DFT results

Bi_Sn in stannite-type Cu₂HgSnTe₄ (substituted fraction x = 1/4) was studied in DFT (r2SCAN) (remark: doubtful: it includes the strain energy of another functional's geometry), where its energy of substitution equals 0.7 eV. Ru_Ir in Ba₂Ir₂BSn₂ (C2/m, no. 12) (substituted fraction x = 1/8) was studied in hybrid DFT (HSE06), where its energy of substitution equals 0.7 eV. Te_Se in BiSeO₃Cl (P2₁2₁2₁, no. 19) (substituted fraction x = 1/4) was studied in AM05 (remark: doubtful: it includes the strain energy of another functional's geometry), where its energy of substitution equals -0.6 eV. Pd substituting for Cu in Hf4CuP (P4/mcc) (1 in 4) was studied in hybrid DFT (HSE06), where its energy of substitution equals -1.3 eV. La_Y in YZrZn₂ (Fm3̄m, no. 225) (substituted fraction x = 1/8) was studied in DFT (r2SCAN), where its energy of substitution equals 0.7 eV. Within OFR2, Mo_Hf in hafnium trisulfide (HfS₃) (P2₁/m, no. 11) (substituted fraction x = 1/8) (remark: doubtful: it includes the strain energy of another functional's geometry) is found to have an energy of substitution of 3.6 eV. As_O (4-fold site) in calcium titanate (CaTiO₃) (Imma, no. 74) (substituted fraction x = 1/24) was studied in DFT (PBEsol), where its energy of substitution equals 8.3 eV. Ta_Mo (site 1 of 2) in Mo₂RhCo₅ (Amm2, no. 38) (substituted fraction x = 1/8) was studied in PET-OMat-S (machine-learned potential), where its energy of substitution equals -0.8 eV.